DFT results

| Compound | Symmetry | Case | Method | Result |
|---|---|---|---|---|
| wurtzite GaN | P63mc | Ca on Ga's site next to Zn on Ga's site, charge -1, spin 1/2, about Cs symmetry, nucleus: Ga with 4 N at 1.94 to 1.95 Å, 3.35 Å from the atom with the most spin | r²SCAN on HSE06 geometries | ⁶⁹Ga quadrupole coupling constant 3.88 MHz; Voronoi spin population of the atom -0.002 electrons |
| monoclinic gallium oxide | - | complex of a magnesium atom occupying a gallium lattice site and a beryllium atom occupying a gallium lattice site, charge -1, spin 1/2, on the Ga site with 4 O at a mean 1.84 Å and the Ga site with 6 O at a mean 2.00 Å, about C1 symmetry, nucleus: Ga with 4 O at 1.83 to 1.86 Å, 3.36 Å from the atom with the most spin | DFT-HSE06 | ⁶⁹Ga quadrupole coupling constant -17.3 MHz; quadrupole asymmetry parameter 0.85; Voronoi spin population of the atom -0.001 electrons; net s-electron spin within the atom's projector augmented-wave sphere -0.001 electrons; l = 1 component of the spin population in the atom's PAW sphere -0.001 electrons |